At the PBEsol on HSE06 bands + spin-orbit coupling level, holes in CdZnTe2 (P-4m2) shows a drift mobility along the a axis at 300 K of 180 cm²/(V s) and a drift mobility μ_c along c at T = 300 K of 120 cm²/(V s).

At the PBEsol on HSE06 bands + spin-orbit coupling level, p-type carriers in cubic Cu2O (Pn-3m, cubic) shows a carrier drift mobility (300 K) of 210 cm²/(V s), a μ_w (300 K) of 160 cm²/(V s), a carrier diffusion coefficient at 300 K of 5.4 cm²/s, a momentum relaxation time at 300 K of 160 fs, an acoustic phonon contribution to resistivity (to the nearest 5%) of 5 and a m*_cond(300 K) of 1.3 m_0.

According to PBEsol on HSE06 bands, electrons in alpha-Al2O3 (R-3c) has a drift mobility along the a axis at 300 K of 390 cm²/(V s) and a drift mobility μ_c along c at T = 300 K of 340 cm²/(V s).

At the PBEsol on HSE06 bands level, p-type carriers in orthorhombic BeSiN2 (remark: Along at least one direction, the mobility isn't converged) shows a drift mobility along the a axis at 300 K of 45 cm²/(V s), a 300 K charge-carrier drift mobility parallel to the b-axis of 56 cm²/(V s) and a drift mobility μ_c along c at T = 300 K of 130 cm²/(V s).

At the PBEsol on HSE06 bands + spin-orbit coupling level, mobile electrons in 2H-MoS2 (remark: The mobility isn't shown to be converged with the carriers' mesh of wavevectors) shows a carrier drift mobility (300 K) of 140 cm²/(V s), a μ_w (300 K) of 720 cm²/(V s), a carrier diffusion coefficient at 300 K of 3.6 cm²/s, a momentum relaxation time at 300 K of 52 fs, a m*_cond(300 K) of 0.65 m_0 and a multivalley density of states effective mass (300 K) of 3.0 m_0.

According to PBEsol on HSE06 bands + spin-orbit coupling, p-type carriers in 1T-SnSe2 (P-3m1, trigonal) (remark: Along at least one direction, the mobility isn't converged) has a drift mobility along the a axis at 300 K of 19 cm²/(V s) and a drift mobility μ_c along c at T = 300 K of 31 cm²/(V s).

At the PBEsol on HSE06 bands level, p-type carriers in 2H-CuAlO2 shows a drift mobility along the a axis at 300 K of 12 cm²/(V s) and a drift mobility μ_c along c at T = 300 K of 2.1 cm²/(V s).